Computed values

Compound, Space group, Case, Theory, Remark, Result
β-Ga2O3, C2/m, "Pb-for-Ga substitution, on the Ga site with 6 O neighbours at a mean 2.00 Å, net spin 1 μB at charge 0 and 0 μB at charge -1", r2SCAN meta-GGA, one charge is never the lowest (negative U); such energies were too low in their lab check, optical ionization energy (vertical) for electron detrapping from charge -1 1.47 eV
the transition state for diffusion of C into the Si-terminated MnP-type RhSi(011) surface, -, "axes b < a < c, 1.3 C atoms/nm², between its most stable site up to 2.15 Å deep and that 2.15 to 4.3 Å deep", rev-vdW-DF2, -, signed vertical distance of C above the clean slab's top atoms -4.42 Å; distance from the carbon atom to its nearest silicon neighbor 2.02 Å; distance from the carbon atom to its nearest rhodium neighbor 2.09 Å; q_Bader(C) -1.38 e
"thermal ALD of platinum films on Pt(111) from Pt(CH3)2(CO)2, with HCOOH as the second reactant", -, "doses: 10 Pa for 2 s then 100 Pa for 10 s, with 5 s purges", a mean-field microkinetic model on rev-vdW-DF2 (worse than guessing on published processes), "this model missed its lab check; the model has no sink for the precursor's carbon, so any that stays limits growth; saturation is unsure, as dense layers rebuild the surface; no growth of Pt, with solid C favoured; that may be false, as this functional puts deposition too far uphill", net areal density of Pt atoms added per cycle at 100 °C 0.00 atoms/nm²; net areal density of Pt atoms added per cycle at 200 °C 0.00 atoms/nm²; net areal density of Pt atoms added per cycle at 300 °C 0.00 atoms/nm²; net areal density of Pt atoms added per cycle at 400 °C 0.00 atoms/nm²
diffusion of the pair of substitutional Ti and a vacancy on Al sites along the (112)[1-10] symmetric tilt grain boundary in θ-CuAl2, -, -, RPBE, "not checked against measurements; the defect's lowest form includes an antisite, and might come apart; a path might leave an antisite behind; a lower path may exist", "migration energy barrier in the [1-10] direction 1.75 eV; migration energy barrier in the [11-1] direction 1.75 eV; excess migration barrier over bulk for the easiest direction 0.42 eV; migration barrier in the easiest direction minus the bulk's, plus the segregation energy -0.10 eV"